{"compound": "Sr on Al's site in a stack of amorphous Al2O3 between Mo(110) electrodes with 6.2 more O per nm²", "system": "2.4 Å from the electrode's outer plane at interface 1, at a site bonded to 5 O, 8.9×10¹³ per cm²", "method": "HSE06 hybrid DFT", "remark": "one site in one model", "number of Bader electrons that the electrode gains from the defect": -0.38, "Bader charge of the Sr atom [e]": 1.52}
{"compound": "Al replacing Ta in the TiN(001) / a-Ta₂O₅ / TiN(001) stack with 5.2 O atoms per nm² in excess", "system": "d = 2.8 Å from the electrode's outermost plane, interface 1, 1 N + 6 O coordination, 8.6×10¹³ cm^-2", "method": "HSE06 hybrid DFT", "remark": "one site in one model", "number of Bader electrons that the electrode gains from the defect": -0.71, "Bader charge of the Al atom [e]": 2.59}
{"compound": "extra H atom at an interstitial site in an m-HfO₂(010) stack between TiN(001) electrodes, O-enriched by 3.7 per nm²", "system": "in monoclinic HfO₂, 4.5 Å from the outermost electrode plane at interface 1, 9.4×10¹³ cm⁻²", "method": "LAK", "remark": "one site in one model", "number of Bader electrons that the electrode gains from the defect": 0.55, "Bader charge of the H atom [e]": 0.61}
{"compound": "interstitial boron in a stack of amorphous Al₂O₃ sandwiched between Ru(0001) electrodes", "system": "1.5 angstrom from the electrode's outer atomic plane at interface no. 1, 10.5×10¹³ per square centimetre", "method": "DFT (PBEsol)", "remark": "one site in one model", "number of Bader electrons that the electrode gains from the defect": 0.84, "Bader charge of the B atom [e]": 1.46}